DFT results

wurtzite AlN (P6₃mc), C atom occupying a N lattice site complexed with a Ca atom occupying an Al lattice site, charge -1, spin 1/2, about C3v symmetry, nucleus: Al with 3 N at 1.89 to 1.90 Å and 1 C at 1.92 Å, 1.92 Å from the atom with the most spin, mean of 3 alike; r2SCAN on HSE06 geometries (remark: the isotropic part lacks core polarization); ²⁷Al isotropic hyperfine coupling constant -35.8 MHz; ²⁷Al dipolar hyperfine coupling b (A∥ = a_iso + 2b) 0.94 MHz
Al_In + F near the interface of amorphous HfO₂ on amorphous In₂O₃, a-In₂O₃ side of interface 1, d = 6.7 Å; HISS (remark: one site in one model; a metastable level in HSE06; the glass itself may hold the carrier; includes a wider rearrangement of the stack; involves a charge at which the stack's own anions bond to each other; the same calculation in HSE06 missed its lab check); +1/0 CTL referenced to the VBM of amorphous In₂O₃ 2.78 eV
outward diffusion of O at the Pd(111) surface, 1.7 O atoms/nm², from its most stable site 2.15 to 4.3 Å deep to that up to 2.15 Å deep; rev-vdW-DF2 (remark: not checked against measurements; not the effective barrier, as the route passes a lower minimum that would trap the atom); saddle-point energy relative to the initial site, ZPE not included 1.02 eV
wurtzite GaN (P63mc), Li on Ga's site next to Mg on Ga's site, charge -1, spin 1, about Cs symmetry, nucleus: Mg with 4 N at 2.02 to 2.05 Å, part of the defect, 2.04 Å from the atom with the most spin; DD-PBE0 on HSE06 geometries; ²⁵Mg NQCC 5.59 MHz; spin density integrated over the atom's Voronoi cell 0.005 electrons
KTaO3 (Pm-3m), cubic perovskite structure, in tension along [111], other stresses relaxed; r²SCAN (remark: run without spin, though a magnetic state lies lower at the highest stress; past the first instability in r2SCAN); true tensile stress at 30% strain 63.4 GPa; true tensile stress at 32.5% strain 66.6 GPa; true tensile stress at 35% strain 69.4 GPa; true tensile stress at 37.5% strain 71.8 GPa; true tensile stress at 40% strain 73.8 GPa; true tensile stress at 42.5% strain 75.2 GPa
monoclinic O₂Zr (P2₁/c), Ru atom occupying a Zr lattice site, charge +1, spin 3/2, about C1 symmetry, nucleus: Ru with 6 O at 1.87 to 2.06 Å, part of the defect and with the most spin; PBEsol on HSE06 geometries (remark: transition-metal guests' couplings missed their lab check; the orbital term is left out, and may be large); A_iso(¹⁰¹Ru) 43.5 MHz; b(¹⁰¹Ru) [A∥ = a + 2b] -2.21 MHz
MgSiO₃ with an amorphous structure, one Ne atom; r2SCAN+rVV10 (remark: not checked against measurements; a learned potential made the glass; in some cells counted from a lower form of the glass); 5-cell median of the bottleneck energy on the easiest permeation path through the glass, relative to the permeant in vacuum 1.63 eV; zero-point-corrected permeation barrier (maximum along the most favorable pathway through the glass, referenced to the isolated gas-phase species, median of 5 simulation cells) 1.66 eV; overall diffusion barrier along the optimal minimum-energy path (MEP) through the glass, referenced to the lowest-energy site (5-cell median) 1.54 eV; activation energy for diffusion with ZPE correction (peak of the most favourable route through the glass, measured from the lowest-energy site, median across 5 cells) 1.55 eV
atomic Si adsorbed on Al/Cu-terminated η2-CuAl(001) (axes b < c < a); rev-vdW-DF2 (remark: this method missed its lab check); formation energy w.r.t. SiH₄(g) + H₂(g) -0.44 eV
V_O–H complex near the a-La₂O₃/a-SiO₂ interface, a-La₂O₃ side of interface 1, d = 6.1 Å; HSE06 (remark: one site in one model; a metastable level; the passivant doesn't stay bonded at the defect; includes a wider rearrangement of the stack; its depth differs with its charge; this method missed its lab check); +2/+1 CTL referenced to the VBM of amorphous La₂O₃ 2.49 eV
three-coordinated Si defect (2 × Si, 1 × O neighbors) near the interface of Si(001) with Al₂O₃, 0.6 Å into the Si from interface 2, the lower (001) face of Si against Al2O3, total charge 0, reaction: Si-F + H2O → Si-OH + HF; r2SCAN + harmonic transition-state theory (remark: one path at one site in one model; an end point may not be fully relaxed; only H's modes are counted, with one too many at the saddle; no tunnelling; not checked against measurements); ratio of forward rate constants for H and D, kf(H)/kf(D), at 125 °C 1.4; ratio of forward rate constants for H and D, kf(H)/kf(D), at 400 °C 1.2
hexagonal La₂O₃, Zr atom occupying a La lattice site complexed with an O interstitial, global-minimum configuration found for each charge state; DD-r2SCAN (remark: not checked against measurements); lowest eigenvalue of the elastic dipole tensor in charge state +1, with the Fermi level at the VBM (positive for lattice expansion) -4.4 eV; intermediate principal value of the elastic dipole tensor (positive = expansive) for charge state +1, Fermi level at the VBM -1.6 eV; highest principal component of the elastic dipole tensor, P_max (charge state +1, Fermi level at the valence band maximum, positive for expansion of the host) 8.4 eV
interphase-boundary diffusion of C along coincidence-matched Cu(111)/O-terminated α-quartz SiO₂(0001), commensurate 4:1 interface supercell, rotated 0°, SiO₂ strained 2.8%/2.8%; r²SCAN (remark: this method missed its lab check; an idealized interface); migration activation energy Em of the C interstitial along [-101] 0.40 eV; migration activation energy Em of the C interstitial along [1-21] 0.40 eV
rearranged bare (010)-oriented beta-Ga₂O₃ surface that has adsorbed 10.2 × 10¹⁴ HCl molecules/cm², 1.37 nm² surface cell; r2SCAN+rVV10 (remark: a rebuilt layer, which a real surface needn't reach; from a provisional projection); mean H-O ICOHP for added H bonded to 1 O -8.98 eV; average H–O ICOBI of added H atoms coordinated to 1 O 0.72
an O vacancy near the interface of amorphous Al2O3 on amorphous SiO2, 0.5 Å into the amorphous SiO2 from interface 1, total charge +2, reaction: H in the O vacancy + H on a nearby anion → the vacancy + H2; HSE06 + transition-state theory with a kT/h prefactor (remark: one path at one site in one model; an end point may not be fully relaxed; not checked against measurements); base-10 logarithm of the zero-point-corrected forward rate in s⁻¹ at 125 °C -4.0; base-10 logarithm of the zero-point-corrected forward rate in s⁻¹ at 400 °C 3.1
reaction AlH2(EtCp)* → AlH(EtCp)* + H* on Al/Co-terminated CoAl(110); harmonic transition-state theory on r2SCAN+rVV10//rev-vdW-DF2 (remark: the same calculation in rev-vdW-DF2 missed its lab check on barriers; an adsorbate's ring lies on the surface, and has nearly left its metal; the slab's lower magnetic state isn't used); 200 °C forward rate constant, log10(k/s⁻¹) 12.8; 300 °C forward rate constant, log10(k/s⁻¹) 12.8; 400 °C forward rate constant, log10(k/s⁻¹) 12.9; log10 of the reverse rate constant in s⁻¹ at 300 °C, per site at unit coverages 12.4
Si substitution for Ir at the coincidence-lattice interface between IrAl(110) and O-terminated α-quartz SiO₂(0001), solute coverage 1 atom per 1.27 nm², 10:6 coincidence cell, 0° rotation, SiO₂ strained 1.4% and -0.6%; r²SCAN (remark: this method missed its lab check; an idealized interface, with no sites tried inside the SiO2; the partner has distorted; the host has moments that may be an artifact; a lower, rearranged form isn't counted; the conductor would break within itself first; the fracture surfaces are metastable; the bare oxygen-rich face may have a lower form); Δ(2γ_int) per solute atom in the Rice-Wang model, solute on the IrAl fracture surface (negative = embrittling) 1.18 eV; change in interfacial work of separation ΔW_sep per area, solute on the IrAl side after fracture 0.15 J m⁻²
InGaZnO4 (P2/m), Si on Ga's site next to a vacancy of In, with its cations ordered, on the In site with 6 O neighbours at a mean 2.19 Å, net spin 2 μB at charge 0 and 1 μB at charge -1; DD-r2SCAN (remark: one charge is never the lowest (negative U); the same atoms are lower as another defect; such values missed their lab check); Franck–Condon energy EFC in final charge state 0, from the ground-state geometry of initial charge state -1 1.17 eV; dimensionless Huang–Rhys coupling constant S for the defect relaxing in charge state 0 from its charge -1 geometry 36; effective phonon energy ħΩ in charge state 0, along the 0/-1 configuration coordinate 28 meV; Franck–Condon energy EFC in final charge state -1, from the ground-state geometry of initial charge state 0 1.29 eV; dimensionless Huang–Rhys coupling constant S for the defect relaxing in charge state -1 from its charge 0 geometry 35; effective phonon energy ħΩ in charge state -1, along the 0/-1 configuration coordinate 33 meV
S_O near the a-HfO₂/monolayer MoS₂ interface, distance to interface 2 = 1.4 Å, in a-HfO₂, Hf coordination number 3; HSE06+D3(BJ) (remark: one site in one model; one charge is only metastable; includes a wider rearrangement of the stack; this method missed its lab check); Et − EV (+2/+1, ML MoS₂) 2.69 eV; depth of the (+2/+1) trap level below the conduction band edge of monolayer MoS₂ -0.57 eV; +2/+1 CTL referenced to the VBM of amorphous HfO₂ 3.59 eV; (+2/+1) charge transition level below the CBM of amorphous HfO₂ 1.96 eV
Zn solute at the bcc Mo Σ5 (001) twist grain boundary, solute on the Mo site 0.4 Å away from the interface plane, boundary area of 0.99 nm² per solute atom; r²SCAN (remark: this method missed its lab check); segregation energy relative to a substitutional site in bulk Mo (negative = favorable segregation) -0.56 eV
AlH2(Me-amd) adsorbed on Al/Cu-terminated θ-CuAl2(101), Me-amd: N,N'-dimethylacetamidinate; r2SCAN+rVV10//rev-vdW-DF2 (remark: the same calculation in rev-vdW-DF2 missed its lab check on binding energies); harmonic Gibbs free energy of adsorption at 10 Pa and 200 °C -0.31 eV; harmonic Gibbs free energy of adsorption at 10 Pa and 300 °C 0.00 eV; harmonic Gibbs free energy of adsorption at 10 Pa and 400 °C 0.32 eV
zinc-blende InSb (F-43m), Er atom occupying an In lattice site, dopant-favourable growth limit, (Δμ_Er, Δμ_In) = (-2.24, 0) eV with respect to the elements; r2SCAN+rVV10 with HSE06 band edges (remark: an unsure finite-size correction; the guest's 4f shell is frozen; not checked against measurements); E_form at the VBM (q = 0) 1.65 eV; formation energy ΔEf with the Fermi level at the center of the bandgap 1.65 eV
monoclinic HfO2 (P21/c), Ba on Hf's site next to a vacancy of O, on the O site with 3 Hf neighbours at a mean 2.08 Å, net spin 0 μB at charge -2 and 1 μB at charge -3; DD-r2SCAN; charge-state transition level (2-/3-) referenced to the VBM 6.10 eV; charge-state transition level (2-/3-) under the CBM 0.48 eV
RuTi (Pm-3m), O at an interstitial site, in 1 bar H₂O + 1 bar H₂, provided no compound precipitates; PBEsol on rescaled r2SCAN geometries (remark: not checked against measurements); log10 of the oxygen solubility (atoms per host atom) at 100 °C -14.4; log10 of the oxygen solubility (atoms per host atom) at 400 °C -8.8; log10 of the oxygen solubility (atoms per host atom) at 800 °C -6.0
HfO₄Zr (Pc), Mg atom occupying a Hf lattice site complexed with H at an interstitial site, spin magnetic moments of 0 and 1 μB in charge states +1 and 0, respectively; HSE06 (remark: one charge is never the lowest (negative U); one vibration describes it poorly; the host also self-traps holes; from an extrapolated curve; such barriers missed their lab check, and real ones can be far lower); Marcus barrier height for hole trapping at the defect with charge 0 0.28 eV
La₂Si₂O₇ with an amorphous structure, one H2O molecule, at rest in the deepest energy well of a single cell, centered 2.14 Å from the closest atom of the undisturbed matrix, with a closest contact of 1.52 Å between H and O; r2SCAN+rVV10 (remark: a learned potential made the glass; bonds of the glass change; for the intact gas, which may also react with the glass; a lower site may be missing); QTAIM charge of the molecule -0.03 e; maximum bond length in the molecule 1.024 angstrom; displacement of the most displaced atom of the amorphous host 0.55 angstrom; glass strain energy 0.43 eV
amorphous-state GaF₃, reaction Ga(Me2amd)3* → Ga vacancy + Ga(Me2amd)3(g) (Me2amd = N,N'-dimethylacetamidinate) at a top Ga atom (originally bonded to 5 F), 1.39 nm² surface cell; RPBE//r2SCAN+rVV10 (remark: not checked against measurements; a state may be metastable; crowded by its periodic images; one site of one small amorphous model); E_des of the etch product 1.02 eV
sapphire (Al₂O₃), Ca atom occupying an Al lattice site complexed with a La atom occupying an Al lattice site, charge 0, spin 1/2, about C1 symmetry, nucleus: La with 10 O at 2.14 to 2.99 Å, part of the defect, 4.09 Å from the atom with the most spin; HSE06; spin density integrated over the atom's Voronoi cell 0.033 electrons; s contribution to the site's PAW-sphere spin magnetisation 0.003 electrons; integrated p spin density inside the atomic PAW sphere 0.022 electrons; d contribution to the site's PAW-sphere spin magnetisation 0.009 electrons; f-projected spin magnetization within the atom's PAW sphere 0.003 electrons
Re (P63/mmc), Fe migration by the vacancy mechanism, on Re's site, paired with a vacancy of Re; RPBE on r2SCAN geometries (remark: the same calculation in r2SCAN missed its lab check on differences between solutes); intrinsic diffusion activation energy (equilibrium vacancies) 4.60 eV; diffusion activation energy at constant vacancy concentration 1.47 eV
bare Cu₂O(111) surface, O atom (in C2F3O2; bonded to C, and to Cu of the surface) of reacted CF3COOH (split into C2F3O2 (on Cu) and H (on O)), adsorbed at an areal density of 0.81/nm²; HSE06 ΔSCF on r2SCAN+rVV10 geometries (remark: not checked against measurements; another termination may be more stable; the surface is metastable, as it has a lower form; includes a rearrangement of the slab; other products may be lower); O 1s core-electron binding energy shift (ΔCEBE) relative to O bound to C in an isolated CF₃COOH molecule -2.24 eV
Sc in place of Ti at the 180° domain wall on (100) in tetragonal BaTiO3, with a and b clamped to SrTiO3, charge -1, defect at (0.5, 0.5, 0.5) of the non-polar parent's cell, one defect per 65 Å² of wall, wall moving held flat; r2SCAN+rVV10 (remark: not checked against measurements; uncorrected for its images' field, which can attract the wall); ΔE‡ of the domain-wall step through the defect, easier direction 0.155 eV; energy barrier for the DW to step through the point defect, hard direction of motion 0.155 eV; largest overall uphill energy for the domain wall to get past the defect, easier of the two directions 0.352 eV; overall DW propagation barrier across the defect site (harder direction) 0.353 eV
In-Ga-O in the amorphous phase (In:Ga at. ratio 1:5), Ga atom (neighbours O at 1.86, 1.90, 1.90, 1.91 and 2.05 Å; nearest metal Ga at 2.67 Å; 2.1 Å from the defect) at an O vacancy (charge +2; the missing O was bonded to 3 Ga; nearest metals Ga at 2.1 Å, Ga at 2.5 Å, Ga at 2.8 Å, Ga at 3.1 Å and Ga at 3.2 Å); r²SCAN (remark: such values missed their lab check; a learned potential made the glass); ⁷¹Ga quadrupole coupling constant (C_Q) 25.0 MHz; quadrupolar asymmetry 0.83
SiH₂Cl₂/NiSi₂(111) (Si termination, PF₃ precoverage 1.7 nm⁻²), surface cell area 1.15 nm²; optB88-vdW//rev-vdW-DF2 (remark: the same calculation in rev-vdW-DF2 missed its lab check on clean surfaces; an adsorbed state may be short-lived); E_ads (negative if bound) -0.53 eV; adsorption energy difference from the bare surface (positive if weaker) -0.08 eV